amorphous InGaZnO4, O atom (bonded to 1 In, 2 Ga and 1 Zn at 1.87 to 2.27 Å), defect-free, quenched sample 6
functional: HSE06 on r2SCAN geometries
remark: such values missed their lab check; a learned potential made the glass
¹⁷O C_Q: 2.81 MHz